DFT results

bare tungsten(110) versus amorphous SiO₂, OH coverage 4.1 nm⁻², initial uptake of HfCl4 after the inhibitor isopropanol (100 Pa; a full layer wherever it stays), precursor partial pressure 10 Pa
functional: transition-state theory on rev-vdW-DF2//r2SCAN+rVV10 (no better than guessing on published processes)
remark: this method missed its lab check on sticking probabilities; first steps on ideal surfaces, not a film's selectivity; one patch of a glass that a learned potential made; the slab has a lower form; this approach missed its lab check on selectivity; uptake on SiO2 is rough; uptake on W(110) is rough
base-10 logarithm of the uptake rate on W(110) relative to SiO₂ at 150 °C: -14.6
base-10 logarithm of the uptake rate on W(110) relative to SiO₂ at 250 °C: -12.3